DFT results

pair of neutral Fe and Se atoms in vacuum, zero of energy at infinitely separated atoms, lowest electronic state obtained by scalar-relativistic r2SCAN (remark: not checked against measurements) => two-body interaction energy at 0.25 Å separation 9200.2 eV, two-body interaction energy at 0.3 Å separation 6025.2 eV, two-body interaction energy at 0.35 Å separation 4099.6 eV, two-body interaction energy at 0.4 Å separation 2771.9 eV, two-body interaction energy at 0.45 Å separation 1937.0 eV, two-body interaction energy at 0.5 Å separation 1400.9 eV
glassy InGaZnO₄, O atom (neighbours In at 2.04 Å (which has 4 O), In at 2.06 Å (5 O), In at 2.24 Å (6 O); 3.23 Å from the defect) at an O vacancy (charge +1; the missing O was bonded to 3 In and 1 Zn; nearest metals Zn at 1.8 Å, In at 2.0 Å, In at 2.3 Å, In at 2.5 Å and Ga at 3.6 Å) by r²SCAN (remark: not checked against measurements; a learned potential made the glass; this form is never the stable one in HSE06) => isotropic ¹⁷O hyperfine constant a_iso -36.8 MHz, ¹⁷O hyperfine tensor eigenvalue closest to zero -25.1 MHz, intermediate-magnitude principal value of the ¹⁷O hyperfine tensor -25.4 MHz, largest-magnitude principal component of the oxygen-17 hyperfine interaction -60.0 MHz
Mg (I4/mmm), r2SCAN structure by LAK + Boltzmann transport with a constant mean free path (remark: not checked against measurements; in the main functional it relaxed into a higher symmetry; the lattice has imaginary phonons at 295 K in one or more functionals) => transverse orbital magnetoresistance Δρ/ρ at Bλ = 100 T nm (averaged over three axes) 0.91 %, transverse orbital magnetoresistance Δρ/ρ at Bλ = 1000 T nm (averaged over three axes) 28 %, orbital Δρ/ρ (B ∥ I, three-axis average, Bℓ = 100 T nm) 0.53 %, orbital Δρ/ρ (B ∥ I, three-axis average, Bℓ = 1000 T nm) 17 %
p(2×1)-O/Mo(110) (0.5 ML, threefold hollow), Cl atom (bonded to Al, and to 2 Mo of the surface) of intact adsorbed AlMe2Cl, adsorbed at a surface density of 0.89 × 10¹⁴ per cm² by RPBE ΔSCF on r2SCAN+rVV10 geometries (remark: its lab check passed, but had no case like this; at best metastable, as a reacted form is lower) => Fermi-referenced Cl 2p3/2 XPS binding energy calibrated to a single measured peak 199.19 eV
Al-substituted polar orthorhombic Hf₀.₅Zr₀.₅O₂ with Al on 6.25% of cation sites and 1.56% of the O sites vacant to compensate it, Hf₁₅Zr₁₅Al₂O₆₃ SQS supercell, one configuration, matched to the polar phase's (001) plane at -2% biaxial strain, own lowest-energy orientation by r2SCAN+rVV10 => average AIM (Bader) charge of Al 2.59 e, average AIM (Bader) charge of Hf 2.73 e, average AIM (Bader) charge of Zr 2.68 e, average AIM (Bader) charge of O -1.37 e
hexagonal Pd₂Si (P6̄2m), vacancy-mediated Si self-diffusion jump, Si(1b) → Si(1b) jump between equivalent sites, d = 3.5 Å, fractional displacement (0, 0, 1) by r²SCAN (remark: not checked against measurements; the crystal distorts easily, so it may depend on the cell; may depend on the cell's size; another atom leaves its site on the way) => migration energy Em 2.36 eV
adlayer of CH₃ on the Al-terminated (110) surface of Al₃Ti, surface cell area 1.4 nm² by optB88-vdW//rev-vdW-DF2 (remark: not checked against measurements) => mean energy of adsorption per adsorbed species at 0.7 nm⁻² (more negative = stronger binding, zero = unbound) -1.95 eV, mean energy of adsorption per adsorbed species at 4.3 nm⁻² (more negative = stronger binding, zero = unbound) -2.00 eV, mean energy of adsorption per adsorbed species at 5.7 nm⁻² (more negative = stronger binding, zero = unbound) -1.95 eV
gas-phase reaction WOF4(AsH3) → WOF4 + AsH3 by a collision-limit estimate on r2SCAN-D4//PBE0-D3(BJ) (remark: not checked against measurements) => log10 of the upper-bound first-order rate constant (s⁻¹) in the high-pressure limit at 200 °C 12.5
D022 NbAl₃ by r2SCAN+rVV10//rev-vdW-DF2 => formation energy -0.48 eV/atom
amorphous HfO₂ film surface with an areal OH density of 6.7/nm², (cyclopentadienyl)tris(dimethylamido)hafnium adsorbed on a full inhibitor layer of butyl(dimethylamino)dimethylsilane (bound by SiMe2(nBu)(NMe2) + H* → SiC6H15* + C2H7N; 2.5 per nm²), less one molecule per cell,, 1.19 nm² supercell by rev-vdW-DF2//r2SCAN+rVV10 (remark: not checked against measurements; one patch of a glass that a learned potential made) => molecular adsorption energy (negative if bound) -0.85 eV
indium zinc oxide (amorphous, 1 In per 5 Zn), In atom (with a share of the trapped electrons; neighbours O at 2.09, 2.19 and 2.22 Å; nearest metal Zn at 2.75 Å; 2.31 Å from the defect) at interstitial H (charge -1; as a hydroxyl; nearest metals In at 2.3 Å, Zn at 2.4 Å, Zn at 2.5 Å, Zn at 2.5 Å and Zn at 2.6 Å) by r2SCAN ΔSCF (remark: not checked against measurements; a learned potential made the glass; metals trap two of the electrons, and in HSE06 such forms are almost never as stable as charge +1; without the cell's charged background, about 0.2 eV higher per unit of positive charge) => XPS chemical shift ΔEb of the In 3d level relative to its mean in the defect-free film -0.24 eV
SiH4 adsorbed on zinc-blende ZnS(110), with one H2S for each top Zn, a third of them split into SH and H, intact molecule, surface coverage 0.82 nm^-2 by r2SCAN+rVV10 (remark: not checked against measurements; the surface is metastable, as it has a lower form) => binding energy to the surface (negative if bound) -0.26 eV